- BaCaZn (C2/m): DFT-PBEsol density of states within about 0.2 eV of the Fermi level 1.225 states/eV per atom